First-principles data

Formula, Case, Method, Remark, Reverse barrier [eV]
α-quartz SiO2(0001) with 9.7 F per nm², "etch step (*O)2SiF2 + ClF3(g) → (*O)SiF3 + *OClF2 (ClF3 breaking the Si-O back bond), 1.44 nm² surface cell", HSE06-D3(BJ)//r2SCAN+rVV10, r2SCAN+rVV10 missed its lab check on barriers; a lower path may exist; other bonds change too, 0.69
"Si(111) capped by a monolayer of H, one on each topmost Si", "etch step (*Si)3SiBr + Br(g) → (*Si)2SiBr2 + *Si• (Br• breaking the Si-Si back bond), 1.15 nm² surface cell", HSE06-D3(BJ)//r2SCAN+rVV10, this method missed its lab check on barriers; a barrierless path may exist; its electronic state is in doubt; semilocal DFT tends to lower or remove radicals' barriers; the etchant has already bound at the start; the saddle covers only part of the step; the saddle may be that of another motion, 0.21
"otherwise uncovered Si0.5Ge0.5(001)-2×1, commensurate with the silicon lattice at −2.0% strain", "reaction GeH2* → GeH* + H* (decomposition of an adsorbed fragment; the group's H moves to a surface Ge atom that is bonded to its site) bridging neighbouring atoms of two dimers in one row (Si and Si), 2.36 nm² surface cell", HSE06-D3(BJ)//r2SCAN+rVV10, "r2SCAN+rVV10 missed its lab check on barriers; a state with two lone dangling bonds may have a lower, spin-polarized form; one random arrangement of the alloy; other bonds change too", 1.16
SiO2 on Si0.75Ge0.25(001) strained to Si, "Si dangling bond (backed by two Si and one Ge, a model of the Pb1 centre) near the interface, 1.0 Å into the Si0.75Ge0.25 from interface 1, total charge 0, reaction: Si-H + HF → Si-F + H2", r2SCAN, one path at one site in one model; the products have a lower arrangement; not checked against measurements, 1.50
bare beta-Si3N4(0001), "reaction Hf(NEtMe)4 → Hf(NEtMe)3* + NEtMe* (dissociative adsorption), 1.50 nm² surface cell", HSE06-D3(BJ)//r2SCAN+rVV10, r2SCAN+rVV10 missed its lab check on barriers; other bonds change too, 1.05